DFT results

MoZr2Si2 in P4/mbm, tetragonal by DFT (PBEsol) -> volume 16.7 Å³ per atom
Zr4Hf2Sc in R-3m, rhombohedral by DFT (PBEsol) -> volume 22.4 Å³ per atom
Cu2ZnSiS2Te2 in Fmm2 by N12 -> volume 21.6 Å³ per atom
CsKC2N10O4 in P1 by HSE06 hybrid DFT -> volume 16.5 Å³ per atom
Sr4SnPbS6 in C2 by DFT (PBEsol) -> volume 26.2 Å³ per atom
Cu2AgAsS4 in Fmm2, orthorhombic by MACE-MPA-0 (machine-learned potential) -> volume 19.9 Å³ per atom
ZnAg2La in R-3m, rhombohedral by DFT (PBEsol) -> volume 21.8 Å³ per atom
NiCoPd2Sb8 in P-1, triclinic by MACE-MPA-0 (machine-learned potential) -> volume 21.9 Å³ per atom